DFT results

1. bare Ru(0001), reaction C5H5* → C5H4* + H* (ligand's decomposition on a metal; following CpH → C5H5* + H), 1.01 nm² cell: r2SCAN+rVV10 E_ZPE(TS) − E_ZPE(initial state) -0.18 eV, zero-point energy correction to the reaction energy -0.14 eV
2. Ir(111) slab with a p(2×2) array of O adatoms in threefold fcc positions (¼ monolayer), surface O atom (bonded to Ir, and to Hf of the adsorbate; 0.8 Å above the adsorbate-free surface's top heavy atom) beside reacted HfI4 (split into HfI3 (on Ir and O) and I (on Ir)), coverage 0.98 per nm²: RPBE ΔSCF on r2SCAN+rVV10 geometries (remark: its lab check passed, but had no case like this; other products may be lower) O 1s core-level binding energy relative to E_F (calibrated against one experimental peak) 529.08 eV
3. TiN(001)/m-ZrO2(010)/TiN(001) stack with 5.5 extra O atoms per nm², Ti atom (bonded to 1 O at 2.05 Å and 5 N at 2.08 to 2.15 Å; bonded to the added O; 4.2 Å into the electrode from the electrode's outer plane) at interstitial O (2.4 Å into the electrode from the electrode's outer plane) in a stack: r2SCAN (remark: one small model of the interface; includes a wider rearrangement of the stack; atoms move off their sites) ground-state Bader charge of Ti 1.87 e
4. ion-pair production in the gas phase (e + SiHCl → SiH⁺ + Cl⁻ + e): B2GP-PLYP-D3(BJ)//ωB97X-D3(BJ) (remark: not checked against measurements) thermodynamic threshold energy at 0 K 8.71 eV
5. H-terminated 4H-SiC(0001) (one H per surface Si atom), etch step (*C)3SiH + H(g) → (*C)2SiH2 + *C• (H• breaking the Si-C back bond, from the Si side), 0.98 nm² cell: r2SCAN+rVV10 (remark: on the hexagonally stacked one of this polytype's two terraces) final-state length of the newly formed Si–H bond 1.50 Å
6. VCl5 [P-1]: optB88-vdW//rev-vdW-DF2 (remark: not checked against measurements; has imaginary modes) formation energy -1.25 eV per atom
7. reactant complex of the gas-phase protolysis Ir(EtCp)(cod) + HCOOH → Ir(HCOO)(cod) + EtCpH, singlet; EtCpH: 1-ethylcyclopentadiene, cod: 1,5-cyclooctadiene: PW6B95-D3(BJ)//ωB97X-D3(BJ) (remark: not checked against measurements) ΔH(298 K) relative to separated reactants -36.2 kJ mol⁻¹
8. unpassivated Cu(111) surface, reaction MoO2Cl2 → MoO2Cl* + Cl* (dissociative adsorption), 0.88 nm² cell: RPBE//r2SCAN+rVV10 (remark: r2SCAN+rVV10 missed its lab check on barriers; a barrierless path may exist; a higher saddle may lie on the way; the saddle covers only a later part of the step) E_a (relative to the path's starting point) 0.22 eV, E_TS relative to separated reactants 0.49 eV, reverse barrier 0.23 eV, ΔE‡_overall, largest rise from any state to a subsequent one 0.49 eV
9. Rh adatom on free-standing 1H-MoS2 monolayer with a MoS_3 vacancy cut from the upper face, one Mo removed with three of its S neighbours: RPBE on r2SCAN+rVV10 geometries (remark: not checked against measurements; the top is a crossing of two electronic states; assumes that the spin changes freely; leaving the opening costs more) permeation barrier through the sheet from the upper side, relative to the adsorption site where the atom lands 0.09 eV, energy barrier for penetration through the sheet from below, measured from the landing site 0.03 eV
10. transition state for the gas-phase ligand-exchange reaction TaF5 + SiH2Cl2 → TaClF4 + SiH2ClF, singlet path: ωB97X-D3(BJ) r(Ta–F) for the bond being broken 2.09 Å, Mayer bond index of the breaking Ta···F bond 0.43, r(Si–Cl) for the bond being broken 2.43 Å, Mayer bond index of the breaking Si···Cl bond 0.56, d(Ta–Cl) of the forming bond 2.47 Å, BO_Mayer(Ta–Cl) of the forming bond 0.64
11. amorphous ternary oxide containing indium and zinc in a mole ratio of 1 to 2, In atom (with a share of the trapped electrons; neighbours O at 2.12, 2.13, 2.22, 2.28 and 2.52 Å; nearest metal Zn at 2.67 Å; 1.97 Å from the defect) at an O vacancy (charge 0; the missing O was bonded to 2 In and 2 Zn; nearest metals In at 2.0 Å, Zn at 2.0 Å, Zn at 2.1 Å, In at 2.4 Å and Zn at 3.4 Å): r2SCAN (remark: not checked against measurements; a learned potential made the glass; it may ionize in a larger cell; with the core hole its sign may differ) initial-state In 1s core-level binding energy shift relative to the In average in the defect-free film 0.21 eV, In 1s binding energy shift in the initial-state approximation, relative to the same atom without the defect 0.40 eV
12. Al(N(CH3)2)3I adsorbed on Al-terminated Al3Ti(110): optB88-vdW//rev-vdW-DF2 (remark: the same calculation in rev-vdW-DF2 missed its lab check) ΔE_f (vs. Al(s), CH4(g), NH3(g), HI(g), H2(g)) 0.65 eV
13. Ge [Fd-3m], under a constant hydrostatic pressure of 4 GPa, in tension along [100], other stresses relaxed, stress and strain counted from the hydrostatic state: RPBE true stress in tension at 15% strain 12.5 GPa, true stress in tension at 17.5% strain 13.8 GPa, true stress in tension at 20% strain 14.9 GPa, true stress in tension at 22.5% strain 15.6 GPa, true stress in tension at 23.6% strain 15.7 GPa, true stress in tension at 25% strain 15.6 GPa
14. the gas-phase dissociation Mo(SiH3)F5⁻ → Mo(SiH3)F4⁻ + F: ωB97M-V//ωB97X-D3(BJ) (remark: not checked against measurements) reaction energy for dissociation at 0 K 3.81 eV
15. SiHCH3 adsorbed on NiSi(111) exposing both Ni and Si atoms: rev-vdW-DF2 minimum Si(ads)-Si(surf) bond distance 2.37 Å, carbon–hydrogen bond length in the adsorbate 1.10 Å, carbon–silicon bond length in the adsorbate 1.88 Å, silicon–hydrogen bond length in the adsorbate 1.50 Å
16. unsupported 6-cation-layer (010) slab cleaved from ferroelectric o-HfO2 (Pca21), polar axis c, with 1 × (O added as a peroxide) on each face per 26 Å² cell: r2SCAN+rVV10 (remark: not checked against measurements) mean cation–O bond length for 2-coordinate O at the surface 2.03 Å, Bader partial charge averaged over surface oxygen atoms bridging 2 cations -1.25 e, mean cation–O bond length for 3-coordinate O at the surface 2.09 Å, Bader partial charge averaged over surface oxygen atoms bridging 3 cations -1.31 e, mean cation–O bond length for 4-coordinate O at the surface 2.19 Å, Bader partial charge averaged over surface oxygen atoms bridging 4 cations -1.33 e